When the sodium–lithium complex (Na_Mg–Li_Mg) in rock-salt MgO (charge 0, spin 1, about C2v symmetry, nucleus: Na with 6 O at 2.20 to 2.27 Å, part of the defect, 2.27 Å from the atom with the most spin) is calculated with r2SCAN on HSE06 geometries (remark: HSE06, which gave the structure, may spread the hole too far; the isotropic part lacks core polarization), the a_iso(²³Na) is -4.10 MHz and the anisotropic HFCC b for Na-23 (A_parallel = a + 2b) is -0.61 MHz.